1. CrIn₂O₈Te in No. 65: r2SCAN meta-GGA F_vib(50 K) 71 meV/atom, F_vib(100 K) 70 meV/atom, F_vib(200 K) 62 meV/atom, F_vib(298 K) 47 meV/atom, F_vib(600 K) -34 meV/atom, F_vib(1000 K) -196 meV/atom
2. alpha-BiO₅PbV: r2SCAN meta-GGA specific heat capacity at constant volume cV (T = 298 K) 0.291 J/g·K
3. LiBa2ReN4 in P21/m, holes: HSE06 with spin–orbit coupling thermopower at 300 K for a doping level of 1e+18 cm⁻³ 718 μV/K, thermopower at 300 K for a doping level of 1e+19 cm⁻³ 520 μV/K, thermopower at 300 K for a doping level of 1e+20 cm⁻³ 322 μV/K, thermopower at 300 K for a doping level of 1e+21 cm⁻³ 128 μV/K
4. GaPt₂SbTi₂ in No. 122, temp. 600 K: r2SCAN meta-GGA third-order anharmonic force in classically sampled thermal configurations as a percent of the harmonic force 21, percent 4-phonon contribution to τ⁻¹ of heat-carrying phonons 7, percentage of κ_lat carried by phonon coherences 4
5. AsS₂ in No. 4: r2SCAN+rVV10 mean phonon frequency ⟨ω⟩ for As atoms 162 cm^-1, mean phonon frequency ⟨ω⟩ for S atoms 241 cm^-1
6. N₃YZn₃ in No. 194, p-type conduction: r2SCAN with spin–orbit coupling (remark: The undoped crystal's own electrons and holes change the coefficient by 10 μV/K or more up to 10¹⁸ per cm³ at 900 K, and the second set's often at heavier doping and lower temperature too. Those values hang on the gap, and on giving electrons and holes the same relaxation time. r2SCAN usually makes a gap too narrow. HSE06 gives these bands a gap of 1.84 eV) thermopower at 600 K for a doping level of 1e+18 cm⁻³ 649 μV/K, thermopower at 600 K for a doping level of 1e+19 cm⁻³ 451 μV/K, thermopower at 600 K for a doping level of 1e+20 cm⁻³ 257 μV/K, thermopower at 600 K for a doping level of 1e+21 cm⁻³ 77 μV/K
7. DyH3 in P-3c1: HSE06 hybrid DFT intrinsic Seebeck coefficient at 300 K 48 μV/K, intrinsic Seebeck coefficient at 600 K 32 μV/K, intrinsic Seebeck coefficient at 900 K 25 μV/K
8. CuO₇P₂Pd in No. 15, temp. 600 K: r2SCAN meta-GGA phonon frequency at 50% of cumulative κ_lat (grain size 100 nm) 62 cm^-1, phonon frequency at 90% of cumulative κ_lat (grain size 100 nm) 246 cm^-1
9. BiCuO₃ in No. 62: r2SCAN meta-GGA (remark: without LO-TO splitting) ω_max(Γ) 687 cm^-1
10. HgMgP₄Si₂ in No. 82: r2SCAN meta-GGA elastic stiffness C16 -1.8 GPa
11. tetragonal CdP₂, temp. 300 K: r2SCAN meta-GGA heat-carrier mean free path (median) 320 nm, median vg (heat carriers) 2.3 km s⁻¹, median heat-carrier lifetime 100 ps
12. ordered Sc₁.₅In₀.₅N in No. 194: r2SCAN meta-GGA ħω_p 4.1 eV, rms Fermi velocity 0.53 ×10⁶ m/s, electron–phonon coupling-weighted log-average phonon energy ħω_log 24 meV, ħω̄_2 36 meV, product λ⟨ω²⟩ of electron-phonon coupling strength and mean-square phonon energy 360 meV², λ-weighted median phonon energy 28 meV
13. RuSn2 in I4/mcm, Sn 3d core level, reference: white tin, in space group 141: r2SCAN meta-GGA binding energy below the Fermi energy 484.86 eV, shift in binding energy -0.04 eV, initial-state component of the XPS chemical shift -0.22 eV, final-state contribution to the core-level shift 0.18 eV
14. cadmoselite (CdSe): r2SCAN+rVV10 mean on-site interatomic force constant (IFC) for Cd 89 N/m, mean on-site interatomic force constant (IFC) for Se 118 N/m
15. 3R-ZrCl2 in R3m: r2SCAN with spin–orbit coupling (remark: The undoped crystal's own electrons and holes change the coefficient by 10 μV/K or more up to 10¹⁸ per cm³ at 900 K, and the second set's often at heavier doping and lower temperature too. Those values hang on the gap, and on giving electrons and holes the same relaxation time. r2SCAN usually makes a gap too narrow. HSE06 gives these bands a gap of 1.36 eV) intrinsic thermopower at 600 K with a scattering rate proportional to the density of states 400 μV/K, intrinsic thermopower at 900 K with a scattering rate proportional to the density of states 327 μV/K
16. AgAlSTe in No. 9: r2SCAN+rVV10 energy above the hull (EAH) 61 meV/atom, atomization energy per atom 3.74 eV per atom, mass density 4.85 g/cm3, DFT+SOC formation energy -0.612 eV per atom